We ran LDA on the (101) surface of Ca3Al2O6 [I4/mmm] (3.6 Å film) and found that its conduction band minimum below the vacuum level is 2.66 eV.
We ran r²SCAN on wolframite-type FeMoO4(001) (9.8 Å thin film) and found that its D(E) averaged from about 0.2 eV below to about 0.2 eV above E_F is 0.211 states/eV per atom, its spin polarization ratio near the Fermi energy is -100 % and its max. atomic spin moment m_s is 3.728 μB.
We ran r²SCAN on TaCo2Ni [I-4m2] and found that its calculated energy band gap is 0.00 eV.
When Sc8BiSbSe6 [Cmmm, orthorhombic] is calculated with GGA-PBEsol, the volumetric mass density is 5.706 g cm⁻³, the average distance from each atom to its closest neighbor is 2.712 angstrom, the a-axis length is 7.844 angstrom, the lattice parameter b is 11.04 angstrom, the lattice parameter c is 7.827 angstrom and the mean Sb–neighbor distance (6 nearest neighbors) is 2.773 angstrom.
When the (010) surface of Hf5Zn [Cmmm] (6.5 Å film) is calculated with r²SCAN, the WF is 3.83 eV.
When Ba2LaAg6 [P6/mmm, hexagonal] is calculated with GGA-PBEsol, the E_f is -0.22 eV atom⁻¹.
We ran LDA on Mo_{Cu} in orthorhombic Cu2GeSe3 [Imm2, orthorhombic] (25% Mo-doped) and found that its D(E) averaged from about 0.4 eV below to about 0.4 eV above E_F is 0.349 states/eV per atom.
When CaBi2O4 [Fdd2, orthorhombic] is calculated with GGA-PBEsol, the volume per atom is 16.2 Å³ per atom.
We ran optB88-vdW on BaSrPd2Te2 [Pc, monoclinic] (remark: doubtful: it includes the strain energy of another functional's geometry) and found that its mixing enthalpy with respect to I41md BaPdTe and I41md SrPdTe is 7.029 meV atom⁻¹.
We ran GGA-PBEsol on Ag_{Ni} (site 2 of 3) in Ba6Ni5O15 [R32, rhombohedral] (1 out of 5) and found that its ΔE_sub is 3.37 eV.
When Ta2CSeS [P2/m] is calculated with r²SCAN+D3(BJ), the D(E) averaged from about 0.4 eV below to about 0.4 eV above E_F is 0.230 states/eV per atom and the mixing enthalpy with respect to R-3m Ta2CS2 and R-3m Ta2CSe2 is -0.063 meV atom⁻¹.
When the (11-20) surface of CsRbHCl [R3m] (9.1 Å film) is calculated with HSE12s, the calculated energy band gap is 3.46 eV.
We ran r²SCAN on Ti substituting for In (next to 3 As and 1 Sb) in In8As7Sb [P-4m2] (1 in 16) and found that its cell spin magnetic moment is 0.926 μB and its max. atomic spin moment m_s is 0.813 μB.
We ran SevenNet-0 (machine-learned potential) on Si_{Bi} in SrBi2Al2O7 [R32, rhombohedral] (1 out of 8) and found that its ΔE_sub is -3.17 eV.
When HfZr2TaSe8 [P2/m] is calculated with MS0, the D(E) averaged from about 0.4 eV below to about 0.4 eV above E_F is 0.296 states/eV per atom.
We ran r²SCAN on neutral V_{Rh} in LaRhGa [P63/mmc, hexagonal] (periodic cell with 24 atoms) and found that its avg. 1NN radial relaxation around the defect (+ outward, − inward) is 0.058 angstrom and its greatest distance moved by any host atom is 0.058 angstrom.